Simulation summary

| formula | space group | case | theory | remark | result |
|---|---|---|---|---|---|
| tetrataenite (FeNi) | - | Cd$_{\mathrm{Fe}}$ defect, 1 in 16 | PBEsol | - | ΔE$_{sub}$ 1.08 eV |
| Ag$_{3}$CaSr | Cmcm | - | r²SCAN+SOC | doubtful: it includes the strain energy of another functional's geometry | heat of formation -0.28 eV atom⁻¹ |
| VMgO$_{3}$ | Cmcm | Al$_{\mathrm{Mg}}$ defect, 1 in 6 | HSE06 | - | calculated highest occupied to lowest unoccupied eigenvalue gap 1.765 eV; total spin moment per cell 7 Bohr magnetons; maximum site-projected spin moment 1.516 Bohr magnetons |
| AgGa7 | Fm-3m | - | optPBE-vdW | doubtful | density of states N(E) averaged over approximately E$_{F}$ ± 0.4 eV 0.413 states/eV per atom |
| Ga$_{4}$Ag$_{2}$Sc$_{3}$ | C2/m | - | r²SCAN+rVV10 | - | heat of formation -0.55 eV atom⁻¹ |
| NiPt$_{8}$La$_{3}$ | R$\bar{3}$m | Y$_{\mathrm{La}}$ defect (20-fold site), 1 in 12 | PBEsol | - | density of states N(E) averaged over approximately E$_{F}$ ± 0.4 eV 0.677 states/eV per atom |
| Ir$_{2}$La$_{5}$O$_{12}$ | C2/m | Sn$_{\mathrm{Ir}}$ defect, 1 in 4 | PBEsol | - | ΔE$_{sub}$ -2.52 eV |
| AlScGa$_{3}$InN$_{6}$ | R3 | neutral v$_{\mathrm{N}}$ defect (next to 3 Ga and 1 In), 24-atom cell, from the pure elements | r2SCAN | - | formation energy 3.24 eV |
| InY$_{4}$Se$_{2}$S | I4/mmm | - | r2SCAN | - | density of states N(E) averaged over approximately E$_{F}$ ± 0.4 eV 0.273 states/eV per atom; Voigt–Reuss–Hill shear modulus 44.60 GPa; polycrystalline Young's modulus (Hill) 111.3 GPa; elastic stiffness c11 175.6 GPa; elastic stiffness c12 22.99 GPa; elastic stiffness c13 21.18 GPa |
| TaWGe | P-62m | (10-10) surface, 18.3 Å film | HSE12 | - | calculated energy band gap 0.00 eV |
| ZnPt$_{2}$IrSc$_{4}$ | R$\bar{3}$m | Zr$_{\mathrm{Sc}}$ defect (8-fold site), 1 in 16 | vdW-DF-C09 | doubtful: it includes the strain energy of another functional's geometry | ΔE$_{sub}$ 0.64 eV |
| Ba2GeNAs | P21/m | - | r²SCAN+SOC | doubtful: the gap is so narrow that the bands may be inverted | conduction-band effective mass 0.28 mₑ |
| PbLiRbCl$_{6}$(11$\bar{2}$0) surface | P312 | 9.9 Å film | LDA | doubtful: it includes the strain energy of another functional's geometry | γ$_{surf}$ 0.38 J/m2 |
| CaLu2Po4 | P2/m | neutral Po vacancy (5-fold site), 28-atom cell | DD-r²SCANH | - | calculated widest gap in the density of states around E$_{F}$ 0.928 eV; calculated highest occupied to lowest unoccupied eigenvalue gap 0.928 eV |
| Li$_{2}$HOCl | P4mm | neutral v$_{\mathrm{Li}}$ defect, 40-atom cell | vdW-DF2 | - | calculated widest gap in the density of states around E$_{F}$ 5.523 eV; calculated highest occupied to lowest unoccupied eigenvalue gap 0.000 eV |
| Ag$_{4}$La$_{5}$(010) surface | C2/m | 8.0 Å film | rMS-RPBEl | - | density of states N(E) averaged over approximately E$_{F}$ ± 0.2 eV 1.126 states/eV per atom |
| FePt3Ga | C2/c | (010) surface, 21.7 Å film | HSEsol | - | calculated energy band gap 0.00 eV |
| K3ZnH5 | I4/mcm | - | r²SCAN+D3(BJ) | - | hole effective mass m$_{h}$* harmonically averaged over directions 1.745 mₑ |
| Ag$_{2}$Au$_{2}$La(100) surface | I4/mmm | 6.0 Å film | EV93 | - | work function 3.08 eV |
| SnGe2Se6 | C2/c | - | PET-MAD-S 1.6+D3(BJ) (machine-learned potential) | - | bulk modulus 23 GPa |
| RbGeF$_{2}$Cl(010) surface | P2$_{1}$/m | 12.0 Å film | vdW-DF-C09 | doubtful: it includes the strain energy of another functional's geometry | γ$_{surf}$ 0.28 J/m2 |
| Cu$_{7}$Pd$_{2}$(11$\bar{2}$0) surface | P$\bar{3}$1m | 6.8 Å film | r²SCAN+SOC | - | work function 4.68 eV |
| PdPt$_{2}$Se$_{6}$ | P$\bar{3}$1m | - | HSE06+D3(BJ) | - | calculated energy band gap 0.00 eV |
| In$_{6}$ZnBa | P4/mmm | neutral v$_{\mathrm{In}}$ defect (next to 3 In and 2 Zn), 32-atom cell, from the pure elements | r²SCAN+D3(BJ)-ATM | - | formation energy 0.69 eV |